Computed values

Crystal  Symmetry  System  Functional  Theoretical electronic band gap [eV]
Hf3Mo2N6Zr  P-6m2, No. 187  -  DFT-HSE06  0.00
Cd3HgO4  Pmmm, No. 47  uniaxial [010] strain of +3%  r2SCAN+D3(BJ)+SOC  0.00